{"compound": "NaLi3C2O6", "space_group": "C2/m", "method": "GGA-PBEsol", "mean interatomic distance between sodium and its 6 nearest neighbouring atoms [Å]": 2.285, "mean interatomic distance between lithium and its 6 nearest neighbouring atoms [Å]": 2.256}